DFT results

Mo6 Ni16 Si7 in Fm-3m was studied in DFT (r2SCAN), where its heat of formation equals -0.42 eV/atom.